Calculated properties

Al<sub>4</sub>CO<sub>4</sub> [No. 36], (010) face, 8.6 Å thick by WC → calculated smallest direct gap 0.577 eV
H<sub>3</sub>CdSI<sub>3</sub> [No. 1], two-dimensional structure, thickness of 4 layers by r2SCAN+D3(BJ) → calculated band gap 1.6 eV
PtNiPb2O6 [R3], neutral Pb vacancy (site 1 of 2), 40-atom cell by PBEsol+DMFT (remark: not the ground state) → largest lasting moment of a d shell in the paramagnet 1.838 μB, largest instantaneous moment of a d shell 1.894 μB
Rb2KNiF6 [Fm-3m], neutral K vacancy, 40-atom cell by DFT (r2SCAN) → mean outward shift of the defect site's first shell of neighbours 0.084 Å, largest shift of a host atom 0.385 Å
ZrRh3Ge2 [P63/mmc], (10-10) surface, 7.3 Å film by vdW-DF3-opt1 → work function 4.9 eV
ordered Mg<sub>0.5</sub>Zn<sub>0.5</sub>O [No. 115], (100) face, 11.3 Å thick by DFT (LDA) → calculated band gap 1.7 eV [expt.: Mg0.5Zn0.5O (alloy): band gap = 4.5 eV (film)]
Ta<sub>4</sub>FeZn [No. 124], (101) face, 3.9 Å thick by HSE12 → work function 4.3 eV
Sc3PdGa2, (101) film, about 9 Å thick ({310} on the underlying cubic axes), with Al for the outermost Ga by MS-PBEl → density of states within about 0.2 eV of the Fermi level 0.743 states/eV per atom